Task: estimate the PET-OMat-S (machine-learned potential) result for Al<sub>3</sub>As<sub>2</sub>P (space group P-3m1).
Answer: lowest optical phonon frequency at Γ (imaginary shown as negative) 71.76 cm⁻¹

Task: estimate the DFT (LDA) result for In2Ga4Te5Se (space group Cm).
Answer: hole effective mass m<sub>h</sub>* harmonically averaged over directions 0.298 mₑ